Calculated properties

At the GGA-PBE level, Hf<sub>2</sub>NbTi<sub>3</sub>C<sub>6</sub> [No. 12] shows a ΔH<sub>f</sub> of -0.9 eV atom⁻¹.